Calculations on Sb4SeS2Te3 (P1) with DFT (LDA) (remark: doubtful: the gap is so narrow that the bands may be inverted) yield a mean electron mass of 0.17 electron masses. With PBE+D3(BJ), we obtain for an atomically thin sheet of β-GaSe (1-layer slab) a mean electron mass of 0.16 electron masses. Calculations on MgSn₂Br₆ (P3̄1m) with DFT-PBE yield a mean electron mass of 0.34 electron masses. Calculations on TiGeN₂O (Cc) with revPBE (remark: doubtful) yield a mean electron mass of 2.11 electron masses. Calculations on an atomically thin sheet of 3R-MoSe₂ (R3m) (3 monolayers) with rVV10 yield a mean electron mass of 0.65 electron masses. Calculations on ellisite (Tl₃AsS₃) with DFT-PBE yield a mean electron mass of 0.48 electron masses. With DFT-PBE, we obtain for ordered Sc₀.₆Al₀.₁In₀.₃N (Amm2) a mean electron mass of 0.30 electron masses. Calculations on ordered Hf₀.₅Zr₀.₅GeO₄ (Pm) with DFT-PBEsol yield a mean electron mass of 0.65 electron masses. With DFT-PBE, we obtain for Cs₄SnPb₃I₁₂ (I4/m) a mean electron mass of 0.19 electron masses. Calculations on Cd4ZnTe5 (R3m) with optB88-vdW yield a mean electron mass of 0.06 electron masses. With DFT-PBE, we obtain for an atomically thin sheet of CdGeBr₂Cl₄ a mean electron mass of 2.31 electron masses. Calculations on Ti2Br3Cl5 (P1) with rSCAN (remark: doubtful) yield a mean electron mass of 3.61 electron masses.